Crystal & Space group & Method & Remark & Heat of formation [eV per atom] \\
\hline
Rh2AlB2 & I4/mmm & LDA & - & -0.5 \\
tetragonal Cl4InK & I-4, #82 & GGA-PBEsol & - & -1.4 \\
orthorhombic AlAu3Zn2 & Cmmm, #65 & HSE & - & -0.3 \\
TiTaO4 & I41md & r²SCAN & - & -3.1 \\
SrMgAu2Zn2 & P-3m1 & HSE & - & -0.5 \\
rhombohedral BaCa2O8Ta2 & R3m, #160 & r2SCAN+D3(BJ) & doubtful: it includes the strain energy of another functional's geometry & -3.2 \\
tetragonal GeSr4Te5 & I4/mmm, #139 & r2SCAN+SOC & - & -1.6 \\
rhombohedral Al2GaN3 & R3, #146 & r²SCAN & - & -1.3 \\
rhombohedral Al2GaP3 & R3, #146 & r2SCAN+D3(BJ) & - & -0.7 \\
orthorhombic AlSb2Zr & Amm2, #38 & HSE & doubtful: it includes the strain energy of another functional's geometry & -0.5 \\
tetragonal AsScSr & P4/nmm, #129 & HSE & - & -1.0 \\
rhombohedral Al2N5Sc2Y & R3m, #160 & HSE & - & -1.6 \\